BiSe2 (Pa-3) by PBE+D3(BJ) (remark: doubtful) -> N(E) within ~0.4 eV of EF 0.802 states/eV per atom